Co₂Pd₂Ni [R3m], (112̄0) surface plane, film 3.9 angstroms in thickness; HSE06 (remark: doubtful: it includes the strain energy of another functional's geometry); γ_surf 1.4 J/m^2
CdAs₂ [I4₁22]; HSE06; theoretical band gap 1.0 eV; vs experiment: band gap = 1.0 eV (tetragonal)
Ca₂IrRhO₆ [C2/m]; r2SCAN; average volume per atom 11 A^3/atom
Cd4HgS4Te [Imm2], (100) surface, 8.5 Å film; HISS; theoretical lowest direct band-gap energy E_dir 1.961 eV